DFT results

Compound & Symmetry & System & Functional & Remark & Result & observed \\
\hline
tetragonal PdAu$_2$Zn$_5$ & I4/mmm, tetragonal & - & LAK & - & density of states within about 0.2 eV of the Fermi level 0.205 states/eV per atom & - \\
tetragonal BaMg$_2$LaCu & P4/mmm, tetragonal & - & GGA-PBEsol & - & density of states within about 0.2 eV of the Fermi level 1.045 states/eV per atom & - \\
tetragonal BaCdBiBr & P4/nmm, tetragonal & - & vdW-DF-C09 & - & density of states within about 0.2 eV of the Fermi level 0.169 states/eV per atom & - \\
orthorhombic TiWO$_5$ & Amm2, orthorhombic & (010) plane strained biaxially by -1% & r²SCAN & - & density of states within about 0.2 eV of the Fermi level 0.077 states/eV per atom; energy relative to the unstrained cell 4.380 meV/atom; mean in-plane stress, positive in tension -5.116 GPa & - \\
monoclinic Fe$_7$Ni$_3$ & C2/m, monoclinic & +2% uniaxial deformation along [001] & HISS & doubtful: the cells may be in different spin or electronic states, so their differences needn't come from the stated change & density of states within about 0.2 eV of the Fermi level 0.265 states/eV per atom; spin polarisation near the Fermi level -27.85 %; largest spin moment on one atom 3.263 μB & - \\
tetragonal WGa & I4$_1$/amd, tetragonal & - & GGA-PBEsol & - & density of states within about 0.2 eV of the Fermi level 0.545 states/eV per atom & - \\
hexagonal CaAuBi & P6$_3$mc, hexagonal & - & HSE & - & density of states within about 0.2 eV of the Fermi level 0.039 states/eV per atom & - \\
monoclinic Pd$_2$Ni$_3$In$_2$ & C2/m, monoclinic & [100]–[010] shear strain: +1.5% & GGA-PBEsol & - & density of states within about 0.2 eV of the Fermi level 0.708 states/eV per atom; energy relative to the unstrained cell 0.664 meV/atom; shear stress 1.017 GPa & - \\
orthorhombic Sr$_2$Rh$_2$Ni & Immm, orthorhombic & - & GGA-PBEsol & - & density of states within about 0.2 eV of the Fermi level 0.933 states/eV per atom & - \\
tetragonal In$_3$GaAs$_4$ & I4/mmm, tetragonal & (001) plane strained biaxially by +1.6% & HSE & - & density of states within about 0.2 eV of the Fermi level 0.533 states/eV per atom & - \\
NiIrCu6 & P4/mmm & -1% biaxial strain in the (001) plane & SOGGA & - & density of states within about 0.2 eV of the Fermi level 0.753 states/eV per atom; energy relative to the unstrained cell 0.884 meV/atom; mean in-plane stress, positive in tension -1.074 GPa & - \\
rhombohedral Cu$_3$Se$_2$ & R32, rhombohedral & - & r²SCAN & - & density of states within about 0.2 eV of the Fermi level 0.859 states/eV per atom; shear modulus (Hill average) 20.09 GPa; Young's modulus (Hill average) 55.47 GPa; elastic constant C11 112.8 GPa; elastic constant C12 58.67 GPa; elastic constant C13 65.89 GPa & - \\
tetragonal Ir$_3$Pt$_2$Al$_5$ & P4/mmm, tetragonal & (001) plane strained biaxially by -1% & HSE & - & density of states within about 0.2 eV of the Fermi level 0.176 states/eV per atom & - \\
cubic Nb$_3$In & Pm$\bar{3}$n, cubic & (001) plane strained biaxially by -1% & MS0 & - & density of states within about 0.2 eV of the Fermi level 1.406 states/eV per atom; energy relative to the unstrained cell 3.337 meV/atom; mean in-plane stress, positive in tension -2.763 GPa & - \\
tetragonal USAs & P4/nmm, tetragonal & - & r²SCAN & - & density of states within about 0.2 eV of the Fermi level 0.615 states/eV per atom; spin polarisation near the Fermi level 75.55 %; largest spin moment on one atom 2.382 μB & ordered moment = 1.14 μB (for U, neutron diffraction) \\
Cr3Ge & Pm-3n & -4.5% biaxial strain in the (111) plane & DFT-LDA & doubtful: the average over energy may be far from the value at the Fermi level itself, and can even change the other way & density of states within about 0.2 eV of the Fermi level 0.732 states/eV per atom & - \\